Computed values

| crystal | space group | theory | remark | electron effective mass [m_e] |
|---|---|---|---|---|
| Nb2S5 | P21/m | rVV10 | doubtful | 0.45 |
| CuTaO3 | R-3, no. 148 | mTASK | - | 1.82 |
| Li4HgP2 | R-3m, no. 166 | PBEsol | - | 0.45 |
| Sr2KTl3O4 | Cm | HSE06+D3(BJ) | - | 0.50 |